First-principles data

Within r2SCAN, a cubic Sc2PdAl(1 1 1) slab in Fm-3m is found to have a surface energy of 1.35 J/m².
a monoclinic Li3Ni7P4(4 0 -1) slab in C2/m (ISPIN = 1) was studied in r2SCAN, where its surface energy equals 1.35 J/m².